Simulation summary

At the DFT (r2SCAN) level, W₆Ge in Cmcm shows a net magnetization of 0.00 μB per atom. At the r2SCAN+U level, SrTi3O4 in Ama2 shows a net magnetization of 0.00 μB per atom. According to DFT (r2SCAN), RhIrAl₂ in P4/mmm has a net magnetization of 0.00 μB per atom. According to DFT (r2SCAN), Na₂Ba₂GaGe₂ in C2/m has a net magnetization of 0.00 μB per atom. At the r2SCAN+rVV10 level, Bi₂ZrO₅ in C2 shows a calculated smallest valence-to-conduction band separation at the same k-point of 2.08 eV. At the r2SCAN+rVV10 level, WS₄ in P2₁ shows a formation enthalpy of -0.52 eV per atom. At the DFT (r2SCAN) level, Mn2ZnC in R-3m (remark: the magnetic order is undecided) shows a largest site-resolved magnetic moment of 2.46 μB, a magnetic polarization J of 1.28 T, a magnitude of the spin polarisation P at the Fermi energy of 38 % and an energy of the lowest non-ferromagnetic order relative to the ferromagnetic state of 2 meV per magnetic atom. According to DFT (r2SCAN), Ga5Si in C2/m has a D_calc of 5.52 g/cm3, an energy relative to competing phases of 97 meV atom⁻¹, a cohesive energy per atom of 3.05 eV per atom and a N(E_F) of 0.23 per eV per atom.